{"formula": "Cs5RbO", "sg": "Immm, no. 71", "xc": "r2SCAN", "optical transmission window width above the lowest-energy plasmon [eV]": 9.25, "bandwidth of hyperbolic dispersion [eV]": 0.00, "C*_ab": 48, "lightness index L*": 51, "colour coordinate a*": 17, "b* value": 45}
{"formula": "AgCuZnAlSe4", "sg": "I-4, no. 82", "xc": "r²SCAN+rVV10", "optical transmission window width above the lowest-energy plasmon [eV]": 0.00, "bandwidth of hyperbolic dispersion [eV]": 0.29, "C*_ab": 8, "lightness index L*": 45, "colour coordinate a*": -3, "b* value": -8}
{"formula": "LaHfN2", "sg": "Fd-3m, no. 227", "xc": "r2SCAN", "optical transmission window width above the lowest-energy plasmon [eV]": 0.18, "bandwidth of hyperbolic dispersion [eV]": 0.00, "C*_ab": 55, "lightness index L*": 51, "colour coordinate a*": 55, "b* value": 6}
{"formula": "WO2F", "sg": "P3121, no. 152", "xc": "r2SCAN", "optical transmission window width above the lowest-energy plasmon [eV]": 1.60, "bandwidth of hyperbolic dispersion [eV]": 0.00, "C*_ab": 49, "lightness index L*": 80, "colour coordinate a*": -5, "b* value": 49}
{"formula": "CuZnS2", "sg": "R3m", "xc": "r2SCAN", "optical transmission window width above the lowest-energy plasmon [eV]": 0.00, "bandwidth of hyperbolic dispersion [eV]": 0.68, "C*_ab": 9, "lightness index L*": 49, "colour coordinate a*": -1, "b* value": -9}
{"formula": "Li4CuZnSi2", "sg": "P-4m2, no. 115", "xc": "r2SCAN", "optical transmission window width above the lowest-energy plasmon [eV]": 0.58, "bandwidth of hyperbolic dispersion [eV]": 0.00, "C*_ab": 26, "lightness index L*": 57, "colour coordinate a*": -8, "b* value": -25}
{"formula": "In3HfO6", "sg": "R-3, no. 148", "xc": "r2SCAN", "optical transmission window width above the lowest-energy plasmon [eV]": 0.00, "bandwidth of hyperbolic dispersion [eV]": 0.00, "C*_ab": 5, "lightness index L*": 29, "colour coordinate a*": -1, "b* value": -5}
{"formula": "CaTh4P5", "sg": "I4/m, no. 87", "xc": "r2SCAN", "optical transmission window width above the lowest-energy plasmon [eV]": 0.26, "bandwidth of hyperbolic dispersion [eV]": 0.00, "C*_ab": 7, "lightness index L*": 60, "colour coordinate a*": -5, "b* value": -5}
{"formula": "Ca5PtAu2", "sg": "Pbam, no. 55", "xc": "r2SCAN", "optical transmission window width above the lowest-energy plasmon [eV]": 0.00, "bandwidth of hyperbolic dispersion [eV]": 0.00, "C*_ab": 5, "lightness index L*": 85, "colour coordinate a*": 0.00, "b* value": 5}
{"formula": "Tb7P2S6", "sg": "Fm-3m", "xc": "r2SCAN", "optical transmission window width above the lowest-energy plasmon [eV]": 0.60, "bandwidth of hyperbolic dispersion [eV]": 0.00, "C*_ab": 21, "lightness index L*": 38, "colour coordinate a*": -9, "b* value": -19}
{"formula": "BaGaN", "sg": "P4/nmm", "xc": "r2SCAN", "optical transmission window width above the lowest-energy plasmon [eV]": 0.13, "bandwidth of hyperbolic dispersion [eV]": 0.10, "C*_ab": 7, "lightness index L*": 56, "colour coordinate a*": 3, "b* value": -7}
{"formula": "Cu7S3Cl4", "sg": "Cm, no. 8", "xc": "r2SCAN", "optical transmission window width above the lowest-energy plasmon [eV]": 0.19, "bandwidth of hyperbolic dispersion [eV]": 0.20, "C*_ab": 11, "lightness index L*": 31, "colour coordinate a*": 10, "b* value": 4}
{"formula": "Rb11Ag3O5", "sg": "R3m, no. 160", "xc": "r²SCAN+rVV10", "optical transmission window width above the lowest-energy plasmon [eV]": 1.03, "bandwidth of hyperbolic dispersion [eV]": 1.29, "C*_ab": 17, "lightness index L*": 31, "colour coordinate a*": 13, "b* value": -10}
{"formula": "Cu11Zn3GeS15", "sg": "Cm, no. 8", "xc": "r2SCAN", "optical transmission window width above the lowest-energy plasmon [eV]": 0.25, "bandwidth of hyperbolic dispersion [eV]": 0.00, "C*_ab": 45, "lightness index L*": 39, "colour coordinate a*": 45, "b* value": -4}
{"formula": "Li3MgHf8Zr4N16", "sg": "Fmm2", "xc": "r2SCAN", "optical transmission window width above the lowest-energy plasmon [eV]": 0.86, "bandwidth of hyperbolic dispersion [eV]": 0.39, "C*_ab": 25, "lightness index L*": 48, "colour coordinate a*": 25, "b* value": -2}
{"formula": "Sr2BiO4", "sg": "Pbam, no. 55", "xc": "r2SCAN", "optical transmission window width above the lowest-energy plasmon [eV]": 1.16, "bandwidth of hyperbolic dispersion [eV]": 0.47, "C*_ab": 6, "lightness index L*": 48, "colour coordinate a*": -5, "b* value": -2}
{"formula": "MgTi3N4", "sg": "R-3m", "xc": "r2SCAN", "optical transmission window width above the lowest-energy plasmon [eV]": 0.00, "bandwidth of hyperbolic dispersion [eV]": 0.40, "C*_ab": 15, "lightness index L*": 50, "colour coordinate a*": 14, "b* value": -5}
{"formula": "lithiated spinel LiTiO2", "xc": "r2SCAN", "optical transmission window width above the lowest-energy plasmon [eV]": 2.22, "C*_ab": 65, "lightness index L*": 45, "colour coordinate a*": 56, "b* value": 32, "lowest principal plasma energy [eV]": 1.05}
{"formula": "Ba3GaBi3PF2", "sg": "Pma2", "xc": "r2SCAN", "optical transmission window width above the lowest-energy plasmon [eV]": 0.00, "bandwidth of hyperbolic dispersion [eV]": 1.34, "C*_ab": 20, "lightness index L*": 60, "colour coordinate a*": 19, "b* value": 4}
{"formula": "Ca2CoH6", "sg": "Fm-3m, no. 225", "xc": "r2SCAN", "optical transmission window width above the lowest-energy plasmon [eV]": 0.00, "C*_ab": 22, "lightness index L*": 39, "colour coordinate a*": -19, "b* value": 11, "lowest principal plasma energy [eV]": 0.54}
{"formula": "Ca2HfN2", "sg": "R-3m, no. 166", "xc": "r²SCAN+rVV10", "optical transmission window width above the lowest-energy plasmon [eV]": 0.00, "bandwidth of hyperbolic dispersion [eV]": 0.69, "C*_ab": 24, "lightness index L*": 60, "colour coordinate a*": 18, "b* value": 16}
{"formula": "NaAl4W3Re4O27", "sg": "Pc", "xc": "r2SCAN", "optical transmission window width above the lowest-energy plasmon [eV]": 1.24, "bandwidth of hyperbolic dispersion [eV]": 0.42, "C*_ab": 46, "colour coordinate a*": 41, "b* value": -21, "solar-weighted absorptance of a planar surface [%]": 46}
{"formula": "CaYHf2N4", "sg": "Imma", "xc": "r2SCAN", "optical transmission window width above the lowest-energy plasmon [eV]": 0.92, "bandwidth of hyperbolic dispersion [eV]": 0.00, "C*_ab": 30, "lightness index L*": 33, "colour coordinate a*": 0.00, "b* value": -30}
{"formula": "CdB4N4", "sg": "P-6m2, no. 187", "xc": "r²SCAN+rVV10", "optical transmission window width above the lowest-energy plasmon [eV]": 0.07, "bandwidth of hyperbolic dispersion [eV]": 0.80, "C*_ab": 22, "lightness index L*": 70, "colour coordinate a*": -6, "b* value": 21}